Calculations on the complex formed by an interstitial H atom and an interstitial F atom (H<sub>i</sub>–F<sub>i</sub>) in monoclinic hafnium(IV) oxide (total spin moment of 1 μB in the -1 charge state and 0 μB in the -2 charge state, with a metastable structure in the -1 charge state) with r2SCAN (remark: one charge is never the lowest (negative U); the pair isn't bound at some charges; the host also self-traps holes; from an extrapolated curve; such barriers missed their lab check, and real ones can be far lower) yield a classical hole trapping barrier from configuration-coordinate potential energy curves, defect charge -2 before capture of 0.11 eV.